Computed values

r2SCAN meta-GGA run on NaLuSe₂(112̄0) surface (space group #166), thickness t = 10.0 Å finished: avg. NN distance rNN = 2.773 angstrom, film thickness t from the outermost nuclear positions = 8.275 angstrom, closest atom–atom distance = 2.665 angstrom